First-principles data

r²SCAN gives potassium octahydrotriborate (KB3H8) (P21/m, #11) a mean Bader basin volume (K) of 21.3 Å³, a mean Bader basin volume (B) of 4.6 Å³ and a mean Bader basin volume (H) of 10.3 Å³.
r2SCAN+U gives MgCo2(PO4)2F2 (P-1) a mean Bader basin volume (Mg) of 4.6 Å³, a mean Bader basin volume (Co) of 7.6 Å³, a mean Bader basin volume (P) of 2.8 Å³, a mean Bader basin volume (O) of 15.0 Å³ and a mean Bader basin volume (F) of 13.1 Å³.
r²SCAN gives Mg14AlSb (Amm2) a mean Bader basin volume (Mg) of 15.5 Å³, a mean Bader basin volume (Al) of 47.6 Å³ and a mean Bader basin volume (Sb) of 46.8 Å³.
r²SCAN gives SrAu2ZnGe (Imm2, #44) a mean Bader basin volume (Sr) of 18.9 Å³, a mean Bader basin volume (Au) of 25.8 Å³, a mean Bader basin volume (Zn) of 16.5 Å³ and a mean Bader basin volume (Ge) of 20.4 Å³.
r2SCAN+rVV10 predicts that lead tetrafluoride (PbF4) (I4/mmm, #139) has a mean Bader basin volume (Pb) of 12.9 Å³ and a mean Bader basin volume (F) of 14.4 Å³.
r2SCAN+rVV10 gives C2H3AgN6O2 (P21/c) a mean Bader basin volume (Ag) of 18.0 Å³, a mean Bader basin volume (C) of 6.9 Å³, a mean Bader basin volume (O) of 12.8 Å³, a mean Bader basin volume (N) of 10.3 Å³ and a mean Bader basin volume (H) of 5.5 Å³.
r2SCAN+rVV10 predicts that CeHCl2 (P63/mmc) has a mean Bader basin volume (Ce) of 18.8 Å³, a mean Bader basin volume (H) of 7.8 Å³ and a mean Bader basin volume (Cl) of 30.3 Å³.
r²SCAN gives Ag2Pd3O8 (C2/m, #12) a mean Bader basin volume (Ag) of 16.9 Å³, a mean Bader basin volume (Pd) of 11.1 Å³ and a mean Bader basin volume (O) of 11.8 Å³.
r2SCAN+rVV10 gives CsLa3CBr6 (C2/m, #12) a mean Bader basin volume (Cs) of 40.8 Å³, a mean Bader basin volume (La) of 22.8 Å³, a mean Bader basin volume (C) of 15.5 Å³ and a mean Bader basin volume (Br) of 39.3 Å³.
r²SCAN predicts that Pt8Si2B (C2/m) has a mean Bader basin volume (Pt) of 18.4 Å³, a mean Bader basin volume (Si) of 6.6 Å³ and a mean Bader basin volume (B) of 6.4 Å³.
r²SCAN gives Ti2WAu (P4/mmm, #123) a mean Bader basin volume (Ti) of 10.1 Å³, a mean Bader basin volume (W) of 21.7 Å³ and a mean Bader basin volume (Au) of 23.3 Å³.
r²SCAN predicts that Sc2Ru2In (Immm, #71) has a mean Bader basin volume (Sc) of 11.4 Å³, a mean Bader basin volume (Ru) of 24.7 Å³ and a mean Bader basin volume (In) of 21.6 Å³.